Calculated properties

When Co4Ga3V (I4/mmm) is calculated with r2SCAN+rVV10, the magnetic moment is 0.31 μB per atom.

When Cl5CuFr2 (P4/mmm) (ε_biax = -0.75% in the (001) plane) is calculated with DFT (r2SCAN) (remark: doubtful: the k-mesh, or the interpolation on it, may be too coarse), the magnetic moment is 0.15 μB per atom.

When F6InNi (R-3) (antiferromagnetic order between adjacent (10-11) planes) is calculated with DFT (r2SCAN), the magnetic moment is 0.00 μB per atom.

We ran DFT-LDA on AgMnS2 (P63/mmc) and found that its magnetic moment is 0.52 μB per atom.

We ran optPBE-vdW on GaMn4Os (C2/m) (remark: doubtful) and found that its magnetic moment is 0.33 μB per atom.

We ran hybrid DFT (HSE06) on Fe2Mn2Pt3 (C2/m) (remark: not the ground state) and found that its magnetic moment is 2.30 μB per atom.

When RbIn2TiCl6 (R3) (-0.75% biaxial strain in the (0001) plane) is calculated with DFT (r2SCAN), the magnetic moment is 0.10 μB per atom.

We ran DFT-LDA on FeMg2O4 (Cmmm) (parallel spin configuration) and found that its magnetic moment is 0.29 μB per atom.

We ran DFT (PBEsol) on CeSn (Pm-3m) and found that its magnetic moment is 0.64 μB per atom.

We ran r2SCAN+D3(BJ) on MnS2 (Fmm2) and found that its magnetic moment is 1.00 μB per atom.

We ran r2SCAN+rVV10 on Ba3CrO9Ta2 (P-3m1) (uniaxial strain ∥ [0001]: +2%, transverse dimensions constant) and found that its magnetic moment is 0.13 μB per atom.

When CrBi4Te7 (C2/m) (+1.6% biaxial strain in the (010) plane, other dimensions held) is calculated with hybrid DFT (HSE06), the magnetic moment is 0.33 μB per atom.